## Ba2MnB6O12 (space group R-3)
PBE+U results
maximum atom-resolved spin moment: 4.660 μB

## NaSrMn2F7 (space group Imma)
r2SCAN meta-GGA results
maximum atom-resolved spin moment: 4.620 μB

## ordered MnSe0.5Te0.5 (space group P2/m), -1.5% uniaxial strain along [001]
r2SCAN meta-GGA results
maximum atom-resolved spin moment: 4.368 μB
strain energy: 1.679 meV/atom
uniaxial stress (tension positive): -1.672 GPa

## NaLiFe2F6 (space group Amm2), +2% uniaxial strain along [001], other dimensions held
DFT-LDA results
maximum atom-resolved spin moment: 3.641 μB

## RbK2Mn2O4 (space group Cmcm)
r2SCAN meta-GGA results
maximum atom-resolved spin moment: 3.470 μB

## cubic LaCoO3 (space group Pm-3m), at 10 GPa
HSEsol results
remark: doubtful
maximum atom-resolved spin moment: 0.005 μB

## Sr3Co8Tl2Sn (space group Pnnm)
DFT (PBE) results
maximum atom-resolved spin moment: 1.670 μB

## corundum V2O3 (space group R-3c), +3% shear strain between [0001] and [1-100]
DFT-LDA results
maximum atom-resolved spin moment: 0.974 μB
lab value: unstrained V2O3 (R-3c): ordered moment 1.2 μB (for V)